First-principles data

tetragonal Co4Fe5 in I4/mmm by r2SCAN -> formation energy -0.16 eV per atom
tetragonal GaZn2AgSe4 in I-4 by r²SCANh -> formation energy -0.72 eV per atom
monoclinic Hg2TeO4 in C2/c by r²SCAN+rVV10 -> formation energy -0.77 eV per atom
spinel Al2CdS4 in Fd-3m by r2SCAN -> formation energy -1.15 eV per atom
tetragonal Li6Si2O7 in P-421m by r²SCAN+rVV10 -> formation energy -2.64 eV per atom
hexagonal Al2Zn3Ba in P6/mmm by r2SCAN -> formation energy -0.16 eV per atom
Cu2CdGeTe3S in Cm by r²SCAN+rVV10 -> formation energy -0.26 eV per atom
tetragonal CsN3 in I4/mcm by r2SCAN -> formation energy -0.20 eV per atom [experiment: formation enthalpy = -2.4 kcal/mol (298 K)]
cubic ScBa2SbO6 in Fm-3m by r2SCAN -> formation energy -2.96 eV per atom
hexagonal Sc4BiTe3 in P63/mmc, nonmagnetic calculation by r²SCAN+rVV10 -> formation energy -1.24 eV per atom
monoclinic NbTi3Li2N6 in C2/m by r2SCAN -> formation energy -1.54 eV per atom
hexagonal HgP2 in P63/mmc by r²SCANh -> formation energy 0.03 eV per atom
orthorhombic AlTi3N in Cmcm by r2SCAN -> formation energy -1.09 eV per atom
delafossite InAgO2 in R-3m by r²SCAN+rVV10 -> formation energy -1.27 eV per atom
SnMoO4 in I41md by HSEsol -> formation energy -1.82 eV per atom
rhombohedral Bi8S3 in R-3m by r²SCAN+rVV10 -> formation energy -0.17 eV per atom
orthorhombic LaGeBi in Cmcm by vdW-DF-cx -> formation energy -0.77 eV per atom
hexagonal Ta2InSe4 in P-6m2 by r2SCAN -> formation energy -0.81 eV per atom
LaAg2Si2 in I4/mmm by r2SCAN -> formation energy -0.49 eV per atom
cubic Sn6SiO8 in F-43m by r²SCANh -> formation energy -1.66 eV per atom
orthorhombic AlGa2N3 in Imm2 by HSE06 -> formation energy -0.86 eV per atom
monoclinic ErBO3 in C2/c by r2SCAN -> formation energy -3.42 eV per atom
orthorhombic SnCs2As2 in Ibam by r²SCAN+rVV10 -> formation energy -0.60 eV per atom
Ba5CdAl5 in P-6m2 by r2SCAN -> formation energy -0.30 eV per atom